Simulation summary

According to r²SCAN, the (010) surface of Ca2Pd2Cd (C2/c) has an E$_{surf}$ of 0.86 J m-2.
According to r²SCAN, Sc$_2$AsS (10$\bar{1}$4) (R$\bar{3}$m) has an E$_{surf}$ of 0.66 J m-2.